With GW (G₀W₀@HSE06), we obtain for CNNaO (space group Pm, no. 6) an onset energy of strong light absorption (abs. coeff. 10/μm) of 9.020 eV, a 589 nm reflectivity of 4.524 %, a n(589 nm) of 1.540, a k at 589 nm of 0.000, a n(193 nm) of 1.704 and a k at 193 nm of 0.000.